## Si (space group Fd-3m), Sc on Si's site at the intrinsic stacking fault on (111), charge -1, relative to its site in the bulk
r2SCAN (VASP) results
remark: not checked against measurements
E_seg (hexagonal stacking, 0.4 Å from the fault midplane): -0.160 eV
E_seg (hexagonal stacking, 2.8 Å from the fault midplane): -0.052 eV
relative energy of the site with local cubic stacking at a distance of 3.6 Å from the middle of the fault: -0.102 eV
relative energy of the site with local cubic stacking at a distance of 5.9 Å from the middle of the fault: 0.025 eV
relative energy of the site with local cubic stacking at a distance of 9.8 Å from the middle of the fault: -0.004 eV

## a bilayer of MoSSe (S-Mo-Se from the bottom) sliding from AbA BcB to AbA CaC stacking, sites lettered from the bottom, anions in capitals
LDA results
remark: not checked against measurements
in-plane lattice parameter a constrained to the monolayer value: 3.182 Å
electrostatic potential step change (top − bottom, in vacuum): 159.6 mV
switchable P_2D (half the absolute change in vertical dipole per area): 0.706 pC/m
sliding barrier (out of AbA BcB stacking): 25.60 meV per unit cell
sliding barrier per area (out of AbA BcB stacking): 2.920 meV/Å²
interlayer slip barrier from AbA CaC stacking: 14.68 meV per unit cell